Computed values

## amorphous In-Ga-Zn oxide (In:Ga:Zn = 10:1:1), O atom (bonded to 3 In and 1 Zn at 1.95 to 2.23 Å) (the lower in coupling of 2 such), defect-free, quenched sample 2
r²SCAN results
remark: such values missed their lab check; a learned potential made the glass
NQCC C_Q for ¹⁷O: -2.16 MHz
electric-field-gradient (EFG) asymmetry η: 0.24

## methylated amorphous SiO2 with 2.8 Si-CH3/nm² and 1.4 OH/nm² (model of SiOCH), reaction O-H* + RuCp2 → O-Ru(C5H5)* + CpH (RuCp2 = bis(cyclopentadienyl)ruthenium) at a full inhibitor layer of butylphosphonic acid (bound by BuPO3H2 + OH* → PC4H10O3* + H2O; 0.7 per nm²), simulation cell cross-section 1.45 nm²
r²SCAN+rVV10 results
remark: one patch of a glass that a learned potential made; the slab may have a lower form
reacting H–C bond distance at the saddle point: 1.35 angstrom
reacting Ru–O bond distance at the saddle point: 2.11 angstrom
reacting O–H bond distance at the saddle point: 1.27 angstrom
smallest of 5 reacting Ru–C interatomic distances at the saddle point: 2.17 angstrom
d(Ru–C)_TS, longest of 5 reacting pairs: 3.07 angstrom

## amorphous InGaZnO4, O atom (bonded to 2 Ga and 1 Zn; 2.96 Å from the defect) at an O vacancy holding one H (charge -1; as H on metal; the missing O was bonded to 1 Ga and 2 Zn; nearest metals Zn at 1.9 Å, Ga at 2.0 Å, Zn at 2.1 Å, Ga at 2.6 Å and Zn at 2.9 Å)
HSE06 on r²SCAN geometries results
remark: such values missed their lab check; a learned potential made the glass; metals trap two of the electrons, and in HSE06 such forms are almost never as stable as charge +1; includes a lasting rearrangement of the glass
NQCC C_Q for ¹⁷O: 5.14 MHz

## hydroxylated monoclinic ZrO2(-111), with 4.5 bridging OH per nm², etch step HF(g) → F (on 1 Zr) + H (on 1 O) (HF splitting its H-F bond, starting over Zr and O), 1.33 nm² cell
r²SCAN+rVV10 results
change in zero-point energy upon adsorption, before reaction: 0.07 eV
zero-point energy difference, product minus isolated reactants: 0.12 eV

## lone iridium adatom at an A step on Ir(111) whose edge has nickel in every second site
transition-state theory on r²SCAN+rVV10 with PBEsol's prefactor results
remark: this method missed its lab check on barriers; the adatom is metastable, as it's lower once it enters or rearranges the surface; the slab's magnetism may be an artefact; the added element's arrangement is assumed
terrace hopping rate per path at 25 °C: 33000 s⁻¹
terrace hopping rate per path at 100 °C: 1.3e+06 s⁻¹
terrace hopping rate per path at 250 °C: 8.9e+07 s⁻¹
terrace hopping rate per path at 400 °C: 9.2e+08 s⁻¹

## bare alpha-Al2O3(0001), etch step CHF3(g) → CF2 (near the surface, with no covalent bond to it) + F (on 1 Al) + H (on 1 O) (CHF3 breaking its C-F bond), 1.37 nm^2 surface supercell
RPBE//r²SCAN+rVV10 results
remark: not checked against measurements
E_ads of the reactant prior to reaction (more negative = stronger binding): -0.18 eV
reaction energy from the separated reactants to the product: 0.26 eV

## bare Ru(0001), reaction [C2H3O2]* + Hf(MeCp)2Me(OMe) → Me* + [C2H3O2]Hf(MeCp)2(OMe)* (Hf(MeCp)2Me(OMe) = methoxo(methyl)bis(methylcyclopentadienyl)hafnium) at a full inhibitor layer of acetic acid (bound by AcOH → C2H3O2* + ½ H2; 7.6 per nm²), less one molecule per cell,, 1.57 nm² cell
optB88-vdW//r²SCAN+rVV10 results
remark: not checked against measurements
adsorbed-product state energy with respect to the isolated reactants: -1.08 eV

## CH2C(CH)O adsorbed on Rh(111)
rev-vdW-DF2 results
minimum bond length from adsorbed-species carbon to surface rhodium: 1.97 angstrom
minimum bond length from adsorbed-species oxygen to surface rhodium: 2.05 angstrom
longest C–H bond in the adsorbed species: 1.11 angstrom
longest C–C bond in the adsorbed species: 1.48 angstrom
d(C–O) in the adsorbate: 1.32 angstrom

## TiCl4 adsorbed on GaN(0001), with H on three in four of the top Ga atoms, molecular adsorption, coverage 0.95 nm⁻²
r²SCAN+rVV10 results
remark: the slab has an unscreened polarization field; a bond of the surface opens
surface deformation energy: 0.85 eV
distortion energy of the adsorbate, E_dist,ads: 1.15 eV
interaction energy between the deformed adsorbate and the deformed surface: -3.90 eV
nonlocal dispersion component of E_ads: -0.53 eV
change in zero-point energy upon adsorption: 0.02 eV
highest normal-mode wavenumber of the adsorbate in the harmonic approximation: 470 cm^-1

## isolated neutral Ne–Al atom pair, b = 0 trajectory on the lowest electronic state found, as a function of relative translational energy
scalar-relativistic CCSD(T) results
remark: not checked against measurements
minimum approach distance at an energy of 1000 eV: 0.3344 angstrom
minimum approach distance at an energy of 3000 eV: 0.2022 angstrom

## bare Mo(110), full inhibitor layer of 1,3-dimethylimidazol-2-ylidene (bound by IMe → C5H7N2* + ½ H2), 1.54 nm² cell, 2.6 molecules per nm²
optB88-vdW//r²SCAN+rVV10 results
remark: r2SCAN+rVV10 missed its lab check on layers' densities and losses
mean reaction energy per molecule: -2.42 eV
ΔE_rxn for re-adsorbing the most weakly bound molecule: -1.83 eV

## amorphous Ta2O5 with 4.7 OH per nm², reaction O-H* + Hf(NMe2)4 → O-Hf(NMe2)3* + HNMe2 (Hf(NMe2)4 = tetrakis(dimethylamido)hafnium) at a full inhibitor layer of (dimethylamino)trimethylsilane (bound by SiMe3(NMe2) + H* → SiC3H9* + C2H7N; 3.9 per nm²), 1.27 nm² cell, gas at 10 Pa
transition-state theory on HSE06-D3(BJ)//r²SCAN+rVV10 results
remark: not checked against measurements; from a constrained structure, not a true saddle; one patch of a glass that a learned potential made; the final products' energy is unknown; the slab has a lower form; with estimated vibrations
log10 of the net rate per site in s⁻¹ at 150 °C, ignoring competing reactions: -66.0
log10 of the net rate per site in s⁻¹ at 250 °C, ignoring competing reactions: -54.7
log10 of the net rate per site in s⁻¹ at 350 °C, ignoring competing reactions: -47.0

## breaking of a residual Si–Cl bond in SiO2 (modeled as a Si(OSiH3)(OH)2-Cl cluster) by OH⁻ in water, microsolvated by 3 additional H2O, c(etchant) = 1 mol/L, direct path without an adduct
ωB97M-V/C-PCM//B3LYP-D4 results
remark: this method missed its lab check; the change with temperature is unreliable
log10 of the pseudo-first-order Eyring rate constant per bond in s⁻¹ at 80 °C and 1 mol/L etchant: 6.1

## non-crystalline Hf2Si2O5N2, reaction Si-N + NH3 → Si-NH2 + H-N of one molecule with one Si-N bond, 3-bond average, typical sites
PBE0-D3(BJ) on r²SCAN+rVV10 geometries results
remark: barely checked against measurements; a learned potential made the glass; probably about 0.2 eV too low, to judge by coupled cluster on molecules; the search is unsure in glasses with a metal; at some sites the attacked bond doesn't fully break; at some sites a higher saddle may lie on the way; at some sites it includes the molecule's move from another atom, where it may react more easily
ΔE‡ relative to the molecule's lowest minimum beside the bond: 3.13 eV

## monoclinic hafnium dioxide, defect pair of a lanthanum-for-hafnium substitution and a hydrogen interstitial defect, overall spin moment 1 μB when the defect charge is +1, 0 μB when it is 0, metastable arrangement when it is 0
HISS results
remark: such values missed their lab check
relaxation energy in charge state +1, from the equilibrium geometry of charge state 0: 1.27 eV
Huang-Rhys parameter for charge state +1, from the relaxed geometry of charge state 0: 39
effective phonon frequency ħΩ for charge state +1 in the +1/0 configuration coordinate diagram: 28 meV
relaxation energy in charge state 0, from the equilibrium geometry of charge state +1: 1.72 eV
Huang-Rhys parameter for charge state 0, from the relaxed geometry of charge state +1: 52
effective phonon frequency ħΩ for charge state 0 in the +1/0 configuration coordinate diagram: 30 meV

## Co-doped monoclinic HfO2 (P21/c) with Co on 3.12% of cation sites and charge-compensating vacancies on 1.56% of O sites, fully relaxed, single Hf31CoO63 SQS
HSE06 on r²SCAN+rVV10 geometries results
remark: not checked against measurements
relative energy (polar Pca2_1 phase = 0): -71.2 meV per formula unit

## HfZrO4 (Pc), vacancy of O, an ordered alloy, in its lowest form at each charge
r²SCAN results
remark: its two charges lie on unlike sites or axes; not checked against measurements
(1+/0) level relative to the valence band maximum: 3.09 eV
pressure coefficient of the energy separation from the VBM up to the (+1/0) level: -6 meV/GPa
pressure derivative of the (+1/0) level depth below the conduction-band minimum: 19 meV/GPa

## amorphous indium-zinc oxide (1:3 In:Zn), O atom (bonded to 1 In and 3 Zn; 3.61 Å from the defect) at an O vacancy holding two H (charge +2; as one H on metal and a hydroxyl; the missing O was bonded to 1 In and 3 Zn; nearest metals Zn at 1.9 Å, Zn at 1.9 Å, In at 2.4 Å, Zn at 2.5 Å and Zn at 3.0 Å)
LAK on r²SCAN geometries results
remark: such values missed their lab check; a learned potential made the glass
NQCC C_Q for ¹⁷O: -1.73 MHz

## wurtzite AlN (P63mc), Sr on Al's site, charge -1, no free-carrier scattering, averaged over directions
HSE06 (partly with r²SCAN force constants) + T-matrix and Boltzmann transport results
remark: the same calculation in r2SCAN missed its lab check on dopants that give free carriers; the defect's scattering is probably a little low
threshold defect concentration (10% decrease in lattice thermal conductivity κ_lat, 300 K): 1.8e+18 cm^-3
threshold defect concentration (50% decrease in lattice thermal conductivity κ_lat, 300 K): 3.9e+19 cm^-3

## bixbyite In2O3 (Ia-3), interstitial Fe, charge +3, 5 unpaired electrons, no free-carrier scattering, 1e20 defects/cm³
HSE06 (partly with r²SCAN force constants) + T-matrix and Boltzmann transport results
remark: the same calculation in r2SCAN missed its lab check on dopants that give free carriers; the defect's scattering is probably a little low; leaves out scattering by the defect's spin or reorientation
300 K lattice thermal conductivity with phonon MFPs boundary-limited to 20 nm: 2.83 W/(m K)
300 K lattice thermal conductivity with phonon MFPs boundary-limited to 100 nm: 3.79 W/(m K)
300 K lattice thermal conductivity with phonon MFPs boundary-limited to 1000 nm: 5.30 W/(m K)

## In-Ga-Zn oxide (amorphous, 1:1:2 metal atomic ratio), Zn atom (bonded to 4 O at 1.94 to 2.03 Å), no defects, quench #5
LAK on r²SCAN geometries results
remark: such values missed their lab check; a learned potential made the glass
C_Q(⁶⁷Zn): -20.6 MHz

## Ca5Hg3 (I4/mcm), r2SCAN structure
r²SCAN+SOC results
product of bulk resistivity and electron mean free path for current along a, with constant mean free path: 33.1 ×10⁻¹⁶ Ω m²
resistivity–mean free path product for transport along c, constant-λ approximation: 29.2 ×10⁻¹⁶ Ω m²
resistivity-mean free path product ρλ in the constant-λ approximation (from the orientationally averaged conductivity): 31.7 ×10⁻¹⁶ Ω m²

## vapor-phase conversion of ScBr3 and Al(CH3)3 into Sc(CH3)Br2 and Al(CH3)2Br by exchange of ligands
ωB97X-D3(BJ) results
length of the first reactant's scandium–bromine bond undergoing reaction: 2.41 angstrom
MBO(Sc–Br) for the reacting bond in the first reactant: 1.12
q_Hirshfeld(Sc) in the first reactant: 0.59 e
R_Al–C (reacting bond in reactant 2): 1.96 angstrom
MBO(Al–C) for the reacting bond in the second reactant: 1.05
aluminum partial charge in reactant 2 (Hirshfeld scheme): 0.59 e

## SiClN(C(CH3)(NCH3))(CH3) adsorbed on Si-terminated MnP-type RhSi(011) (axes b < a < c)
r²SCAN+rVV10//rev-vdW-DF2 results
remark: the same calculation in rev-vdW-DF2 missed its lab check
E_form relative to CH4, NH3, SiH4, HCl and H2 gases: 0.93 eV

## diamond cubic Si (Fd-3m), B on Si's site next to Ga on Si's site, charge -1, spin 1/2, about C3v symmetry, nucleus: Si with 4 Si at 2.36 Å, 6.47 Å from the atom with the most spin, mean of 3 alike
PBEsol on HSE06 geometries results
remark: probably depends on the cell's size; the isotropic part lacks core polarization
²⁹Si isotropic hf coupling (Axx + Ayy + Azz)/3: -2.01 MHz
axial spin-dipolar term b of the ²⁹Si A-tensor (A∥ = a_iso + 2b): -1.68 MHz

## amorphous gallium-zinc oxide (1:5 Ga:Zn), O atom (bonded to 3 Zn at 1.87 to 1.93 Å), no defects, quench #2
r²SCAN with semicore states results
remark: such values missed their lab check; a learned potential made the glass
NQCC C_Q for ¹⁷O: 3.07 MHz

## the aqueous cleavage of the Ge-Si bond of Ge(SiH3)(OH)2-SiH3 (a cluster model of SiGe) by F⁻, 1 further explicit water, etchant at 1 mol/L, associative path
LC-ωPBE-D3(BJ)/SMD//B3LYP-D4 results
remark: this method missed its lab check; with so few waters the separated reactants lie too high, so the etchant seems too reactive; ωB97M-V's barriers for Ge and SiGe are far above those from measured etch rates
activation free energy at 25 °C (largest rise from the reactants or any earlier minimum): 102.7 kJ mol⁻¹
log10 of the pseudo-first-order Eyring rate constant per bond in s⁻¹ at 25 °C and 1 mol/L etchant: -5.2

## In-Ga-Zn oxide (amorphous, 3:1:1 metal atomic ratio), Ga atom (bonded to 4 O; 2.47 Å from the defect) at interstitial H (charge -1; as a hydroxyl; nearest metals Zn at 2.3 Å, Zn at 2.4 Å, Ga at 2.5 Å, Ga at 2.6 Å and In at 2.6 Å)
LAK on r²SCAN geometries results
remark: such values missed their lab check; a learned potential made the glass; it may ionize in a larger cell; metals trap two of the electrons, and in HSE06 such forms are almost never as stable as charge +1
⁷¹Ga quadrupole coupling C_Q (eQV_zz/h): -18.7 MHz

## 2×1-reconstructed Si(001), otherwise H-terminated, reaction Cl* + H* → HCl(g) (recombinative desorption) at the two atoms of one dimer (Si-Cl and Ge-H), periodic surface cell, 2.36 nm²
ωB97M-V//r²SCAN+rVV10 with a CCSD(T) cluster correction results
remark: not checked against measurements
ΔE_rxn (separated products): 2.70 eV

## Al(C2H5)2(CH3)* on Al-terminated Al3Ta(110)
rev-vdW-DF2 results
remark: this method missed its lab check
E_ads (negative if bound): -1.35 eV
formation energy relative to Al(s), CH4(g) and H2(g): 2.26 eV

## hexagonal YNi3Ga2 (P6/mmm), after r2SCAN structural relaxation
r²SCAN results
product of bulk resistivity and electron mean free path for current along a, with constant mean free path: 40.5 ×10⁻¹⁶ Ω m²
resistivity–mean free path product for transport along c, constant-λ approximation: 6.63 ×10⁻¹⁶ Ω m²
resistivity-mean free path product ρλ in the constant-λ approximation (from the orientationally averaged conductivity): 15.0 ×10⁻¹⁶ Ω m²

## In-Ga-Zn oxide (amorphous, 1:2:1 metal atomic ratio), In atom (bonded to 6 O; 2.46 Å from the defect) at interstitial H (charge -1; as a hydroxyl; nearest metals Ga at 2.3 Å, In at 2.5 Å, Ga at 2.6 Å, In at 2.8 Å and Ga at 2.9 Å)
HSE06 on r²SCAN geometries results
remark: such values missed their lab check, which had only other elements; a learned potential made the glass; it may ionize in a larger cell; metals trap two of the electrons, and in HSE06 such forms are almost never as stable as charge +1; includes a lasting rearrangement of the glass
¹¹⁵In nuclear quadrupole coupling constant (C_Q): 226 MHz